PBE0-D3(BJ) on r2SCAN+rVV10 geometries predicts that the reaction Mg-O + H2O → Mg-OH + H-O of one molecule with one Mg-O bond in amorphous-phase MgAl2O4 (at one 2.05 Å bond picked as typical, with the attacked Mg bonded to 5 O, and the leaving O to 3 Al and 1 Mg at angles of 96°, 111° and 114° to the bond) (remark: a learned potential made the glass) has a calculated gap of the cell at Γ (before the molecule comes) of 6.05 eV and a calculated gap of the cell at Γ (with the molecule beside it, before it reacts) of 6.18 eV. PBE0-D3(BJ) on r2SCAN+rVV10 geometries gives the reaction Si-H + H2S → Si-SH + H2 of one molecule with one Si-H bond in hydrogenated a-SiCN containing 39 atom % H (Si36N22C28H54 supercell) (at one 1.5 Å bond picked for a low product, with the attacked Si bonded to 1 H, 1 N and 2 C, and the leaving H to 1 Si) (remark: the glass is a bond-switching model) a calculated gap of the cell at Γ (before the molecule comes) of 5.49 eV, a calculated gap of the cell at Γ (with the molecule beside it, before it reacts) of 5.45 eV, a calculated gap of the cell at Γ (at the transition state) of 4.79 eV and a calculated gap of the cell at Γ (in the product) of 5.55 eV. PBE0-D3(BJ) on r2SCAN+rVV10 geometries gives the reaction Si-H + H2 → Si-H + H2 of one molecule with one Si-H bond in amorphous hydrogenated silicon carbide (a-SiC:H) containing 42 at.% hydrogen (Si40C44H60 model) (at one 1.48 Å bond picked as typical, with the attacked Si bonded to H at 1.48, C at 1.84, C at 1.88 and C at 1.95 Å, and the leaving H to 1 Si) (remark: the glass is a bond-switching model) a calculated gap of the cell at Γ (before the molecule comes) of 4.57 eV, a calculated gap of the cell at Γ (with the molecule beside it, before it reacts) of 4.55 eV, a calculated gap of the cell at Γ (at the transition state) of 4.38 eV and a calculated gap of the cell at Γ (in the product) of 4.57 eV. PBE0-D3(BJ) on r2SCAN+rVV10 geometries gives the reaction Al-N + HCl → Al-Cl + H-N of one molecule with one Al-N bond in amorphous AlN (at one 1.9 Å bond picked as typical, with the attacked Al bonded to 4 N, and the leaving N to 4 Al at angles of 112°, 116° and 121° to the bond) (remark: a learned potential made the glass) a calculated gap of the cell at Γ (before the molecule comes) of 4.45 eV. r2SCAN+rVV10 gives the reaction Si-O + H2O → Si-OH + H-O of one molecule with one Si-O bond in amorphous SiO2 (at one 1.61 Å bond picked for a low transition state, with the attacked Si bonded to 4 O, and the leaving O to 2 Si at an angle of 132° to the bond) (remark: a learned potential made the glass; a higher saddle may lie on the way) a calculated gap of the cell at Γ (at the transition state) of 6.03 eV. PBE0-D3(BJ) on r2SCAN+rVV10 geometries predicts that the reaction Si-Si + NH3 → Si-NH2 + H-Si of one molecule with one Si-Si bond in a-Si:H with C_H = 10 at.% (simulation cell: H12Si108) (at one 2.36 Å bond picked as typical, with the attacked Si bonded to 4 Si, and the leaving Si to 4 Si at angles of 88°, 102° and 111° to the bond) (remark: a learned potential made the glass) has a calculated gap of the cell at Γ (before the molecule comes) of 2.23 eV and a calculated gap of the cell at Γ (with the molecule beside it, before it reacts) of 2.21 eV. PBE0-D3(BJ) on r2SCAN+rVV10 geometries gives the reaction Si-O + H2O → Si-OH + H-O of one molecule with one Si-O bond in amorphous Si4O5N2 (at one 1.67 Å bond picked for a low product, with the attacked Si bonded to 3 O and 1 N, and the leaving O to 2 Si at an angle of 91° to the bond) (remark: a learned potential made the glass) a calculated gap of the cell at Γ (before the molecule comes) of 6.07 eV, a calculated gap of the cell at Γ (with the molecule beside it, before it reacts) of 6.18 eV and a calculated gap of the cell at Γ (in the product) of 6.17 eV. PBE0-D3(BJ) on r2SCAN+rVV10 geometries predicts that the reaction Ta-O + NH3 → Ta-NH2 + H-O of one molecule with one Ta-O bond in amorphous Ta2O5 (at one 2.07 Å bond picked as typical, with the attacked Ta bonded to 6 O, and the leaving O to 3 Ta at angles of 106° and 106° to the bond) (remark: a learned potential made the glass; the attacked bond doesn't fully break; a higher saddle may lie on the way) has a calculated gap of the cell at Γ (at the transition state) of 5.54 eV. PBE0-D3(BJ) on r2SCAN+rVV10 geometries predicts that the reaction Si-C + H2 → Si-H + H-C of one molecule with one Si-C bond in amorphous Si28B24N54C8H10 cell representing SiBCN with 8 at.% H (at one 1.96 Å bond picked as typical, with the attacked Si bonded to 3 N and 1 C, and the leaving C to 1 B and 3 Si at angles of 80°, 108° and 134° to the bond) (remark: the glass is a bond-switching model; this glass's gap and easiest reactions may be those of defects) has a calculated gap of the cell at Γ (before the molecule comes) of 4.09 eV, a calculated gap of the cell at Γ (with the molecule beside it, before it reacts) of 4.11 eV, a calculated gap of the cell at Γ (at the transition state) of 4.38 eV and a calculated gap of the cell at Γ (in the product) of 3.90 eV. PBE0-D3(BJ) on r2SCAN+rVV10 geometries predicts that the reaction Si-CH3 + HBr → Si-Br + CH4 of one molecule with one Si-CH3 bond in organosilicate glass (SiCOH) with two methyl groups to three Si (modelled as Si27C18O45H54) (at one 1.83 Å bond picked for a low transition state, with the attacked Si bonded to 3 O and 1 C, and the leaving C to 3 H and 1 Si at angles of 110°, 110° and 113° to the bond) (remark: the glass is a bond-switching model) has a calculated gap of the cell at Γ (before the molecule comes) of 7.91 eV, a calculated gap of the cell at Γ (with the molecule beside it, before it reacts) of 7.65 eV, a calculated gap of the cell at Γ (at the transition state) of 5.76 eV and a calculated gap of the cell at Γ (in the product) of 7.55 eV. PBE0-D3(BJ) on r2SCAN+rVV10 geometries gives the reaction Si-N + HF → Si-F + H-N of one molecule with one Si-N bond in amorphous-phase Si2N2O (at one 1.76 Å bond picked for a low product, with the attacked Si bonded to 2 O and 2 N, and the leaving N to 3 Si at angles of 116° and 130° to the bond) (remark: a learned potential made the glass; the molecule splits at another bond first; the attacked bond doesn't fully break) a calculated gap of the cell at Γ (in the product) of 5.66 eV. PBE0-D3(BJ) on r2SCAN+rVV10 geometries gives the reaction Si-O + NH3 → Si-NH2 + H-O of one molecule with one Si-O bond in methylated silica glass (SiCOH) with three Si atoms per methyl group (simulation cell Si30C10O55H30) (at one 1.61 Å bond picked as typical, with the attacked Si bonded to 4 O, and the leaving O to 2 Si at an angle of 132° to the bond) (remark: the glass is a bond-switching model) a calculated gap of the cell at Γ (before the molecule comes) of 8.00 eV, a calculated gap of the cell at Γ (with the molecule beside it, before it reacts) of 6.48 eV, a calculated gap of the cell at Γ (at the transition state) of 7.11 eV and a calculated gap of the cell at Γ (in the product) of 7.60 eV. PBE0-D3(BJ) on r2SCAN+rVV10 geometries gives the reaction Si-C + HF → Si-F + H-C of one molecule with one Si-C bond in SiCO glass without hydrogen (carbon content 9 at.%, represented by Si42C10O64) (at one 1.89 Å bond picked as typical, with the attacked Si bonded to 2 O and 2 C, and the leaving C to 4 Si at angles of 82°, 112° and 120° to the bond) (remark: the glass is a bond-switching model) a calculated gap of the cell at Γ (before the molecule comes) of 6.84 eV, a calculated gap of the cell at Γ (with the molecule beside it, before it reacts) of 6.82 eV, a calculated gap of the cell at Γ (at the transition state) of 6.82 eV and a calculated gap of the cell at Γ (in the product) of 6.86 eV. PBE0-D3(BJ) on r2SCAN+rVV10 geometries predicts that the reaction Si-C + H2 → Si-H + H-C of one molecule with one Si-C bond in amorphous Si40O40N18C10H14 cell representing SiOCN with 11 at.% H (at one 1.84 Å bond picked as typical, with the attacked Si bonded to 1 O, 2 N and 1 C, and the leaving C to 2 H and 2 Si at angles of 106°, 113° and 114° to the bond) (remark: the glass is a bond-switching model) has a calculated gap of the cell at Γ (before the molecule comes) of 6.67 eV, a calculated gap of the cell at Γ (with the molecule beside it, before it reacts) of 6.73 eV, a calculated gap of the cell at Γ (at the transition state) of 6.01 eV and a calculated gap of the cell at Γ (in the product) of 6.59 eV. r2SCAN+rVV10 predicts that the reaction Si-O + HF → Si-F + H-O of one molecule with one Si-O bond in amorphous SiOₓ with x = 1.75 (modelled as Si40O70) (at one 1.63 Å bond picked for a low product, with the attacked Si bonded to 4 O, and the leaving O to 2 Si at an angle of 139° to the bond) (remark: the glass is a bond-switching model) has a calculated gap of the cell at Γ (before the molecule comes) of 4.66 eV, a calculated gap of the cell at Γ (with the molecule beside it, before it reacts) of 4.68 eV, a calculated gap of the cell at Γ (at the transition state) of 4.70 eV and a calculated gap of the cell at Γ (in the product) of 4.73 eV. PBE0-D3(BJ) on r2SCAN+rVV10 geometries gives the reaction Si-O + H2O → Si-OH + H-O of one molecule with one Si-O bond in amorphous SiO_x (x = 1.5) in a supercell of composition Si44O66 (at one 1.63 Å bond picked as typical, with the attacked Si bonded to 4 O, and the leaving O to 2 Si at an angle of 156° to the bond) (remark: the glass is a bond-switching model) a calculated gap of the cell at Γ (before the molecule comes) of 4.58 eV, a calculated gap of the cell at Γ (with the molecule beside it, before it reacts) of 4.63 eV, a calculated gap of the cell at Γ (at the transition state) of 4.53 eV and a calculated gap of the cell at Γ (in the product) of 4.46 eV. r2SCAN+rVV10 gives the reaction Ti-O + NH3 → Ti-NH2 + H-O of one molecule with one Ti-O bond in amorphous-phase TiO2 (at one 1.78 Å bond picked for a low transition state, with the attacked Ti bonded to 5 O, and the leaving O to 2 Ti at an angle of 131° to the bond) (remark: a learned potential made the glass) a calculated gap of the cell at Γ (before the molecule comes) of 3.00 eV and a calculated gap of the cell at Γ (with the molecule beside it, before it reacts) of 3.00 eV. PBE0-D3(BJ) on r2SCAN+rVV10 geometries gives the reaction As-Se + H2O → As-OH + H-Se of one molecule with one As-Se bond in amorphous As2Se3 (at one 2.5 Å bond picked as typical, with the attacked As bonded to 3 Se, and the leaving Se to 2 As at an angle of 88° to the bond) (remark: a learned potential made the glass; the attacked bond doesn't fully break) a calculated gap of the cell at Γ (at the transition state) of 2.57 eV and a calculated gap of the cell at Γ (in the product) of 2.60 eV. PBE0-D3(BJ) on r2SCAN+rVV10 geometries predicts that the reaction La-O + NH3 → La-NH2 + H-O of one molecule with one La-O bond in amorphous-phase LaAlO3 (at one 2.33 Å bond picked as typical, with the attacked La bonded to 7 O, and the leaving O to 1 Al and 2 La at angles of 98° and 131° to the bond) (remark: a learned potential made the glass) has a calculated gap of the cell at Γ (before the molecule comes) of 6.04 eV, a calculated gap of the cell at Γ (with the molecule beside it, before it reacts) of 6.15 eV, a calculated gap of the cell at Γ (at the transition state) of 6.14 eV and a calculated gap of the cell at Γ (in the product) of 6.06 eV. PBE0-D3(BJ) on r2SCAN+rVV10 geometries gives the reaction Ta-N + H2O → Ta-OH + H-N of one molecule with one Ta-N bond in amorphous-phase Ta3N5 (at one 1.91 Å bond picked as typical, with the attacked Ta bonded to 4 N, and the leaving N to 3 Ta at angles of 109° and 133° to the bond) (remark: a learned potential made the glass; the molecule splits at another bond first; the attacked bond doesn't fully break) a calculated gap of the cell at Γ (in the product) of 2.98 eV. PBE0-D3(BJ) on r2SCAN+rVV10 geometries predicts that the reaction Zn-O + HF → Zn-F + H-O of one molecule with one Zn-O bond in amorphous-phase InGaZnO4 (at one 1.99 Å bond picked as typical, with the attacked Zn bonded to 4 O, and the leaving O to 3 Zn and 1 In at angles of 107°, 108° and 126° to the bond) (remark: a learned potential made the glass; the molecule falls apart with no barrier) has a calculated gap of the cell at Γ (in the product) of 3.30 eV. PBE0-D3(BJ) on r2SCAN+rVV10 geometries predicts that the reaction Si-Si + HF → Si-F + H-Si of one molecule with one Si-Si bond in silicon-rich a-SiN:H ([H] = 13 at.%, cell composition Si52N56H16) (at one 2.44 Å bond picked for a low product, with the attacked Si bonded to 3 N and 1 Si, and the leaving Si to 3 N and 1 Si at angles of 90°, 114° and 119° to the bond) (remark: the glass is a bond-switching model) has a calculated gap of the cell at Γ (before the molecule comes) of 3.99 eV, a calculated gap of the cell at Γ (with the molecule beside it, before it reacts) of 3.96 eV and a calculated gap of the cell at Γ (in the product) of 3.97 eV. PBE0-D3(BJ) on r2SCAN+rVV10 geometries predicts that the reaction Si-O + H2O → Si-OH + H-O of one molecule with one Si-O bond in amorphous-phase Na2Si2O5 (at one 1.57 Å bond picked for a low transition state, with the attacked Si bonded to 4 O, and the leaving O to 1 Si and 3 Na at angles of 119°, 119° and 120° to the bond) (remark: a learned potential made the glass) has a calculated gap of the cell at Γ (before the molecule comes) of 6.00 eV and a calculated gap of the cell at Γ (with the molecule beside it, before it reacts) of 5.98 eV. PBE0-D3(BJ) on r2SCAN+rVV10 geometries predicts that the reaction Si-O + NH3 → Si-NH2 + H-O of one molecule with one Si-O bond in amorphous-phase MgSiO3 (at one 1.62 Å bond picked as typical, with the attacked Si bonded to 4 O, and the leaving O to 1 Si and 3 Mg at angles of 80°, 128° and 139° to the bond) (remark: a learned potential made the glass) has a calculated gap of the cell at Γ (before the molecule comes) of 6.13 eV, a calculated gap of the cell at Γ (with the molecule beside it, before it reacts) of 5.88 eV and a calculated gap of the cell at Γ (in the product) of 6.14 eV.